According to r2SCAN+rVV10, Sb-121 Mossbauer data on AgEuSb (#194) has an isomer shift against InSb (Sb) of 1.74 mm/s, a quadrupole coupling (Sb) of 6.18 mm/s, a field gradient Vzz (Sb) of -14.1 ×10²¹ V/m² and a field gradient's asymmetry (Sb) of 0.00.
According to r²SCAN, Sb-121 Mossbauer data on Sb₂Ti₈W (#71) has an isomer shift against InSb (Sb) of 2.81 mm/s, a quadrupole coupling (Sb) of -2.22 mm/s, a field gradient Vzz (Sb) of 5.07 ×10²¹ V/m² and a field gradient's asymmetry (Sb) of 0.95.
According to r²SCAN, the 121Sb Mössbauer spectrum of Zr5AlSb3 (P63/mcm) has an isomer shift against InSb (Sb) of 1.89 mm/s, a quadrupole coupling (Sb) of 2.82 mm/s, a field gradient Vzz (Sb) of -6.42 ×10²¹ V/m² and a field gradient's asymmetry (Sb) of 0.37.
At the r²SCAN level, Sb-121 Mossbauer data on Ba₂Pt₆SbSn (#12) shows an isomer shift against InSb (Sb) of 2.57 mm/s, a quadrupole coupling (Sb) of -2.61 mm/s, a field gradient Vzz (Sb) of 5.94 ×10²¹ V/m² and a field gradient's asymmetry (Sb) of 0.42.